We ran r2SCAN molecular dynamics on the recoil ejection of Ag from the surface of clean Ag(111) surface (3.86 eV of kinetic energy imparted along the outward normal to the outermost Ag, bound to the surface by 9 Ag–Ag bonds, 0.86 nm² supercell at 0 K, one MD run) and found that its greatest force pulling the Ag back is 1.25 eV/Å, its rise of the Ag at the greatest force is 2.18 Å, its angle of its flight from the normal (as the Ag comes clear) is 0 degrees, its kinetic energy of its lateral motion (as the Ag comes clear) is 0.00 eV, its kinetic energy of the slab (as the Ag comes clear) is 0.14 eV and its largest displacement in the slab (as the Ag comes clear) is 0.10 Å.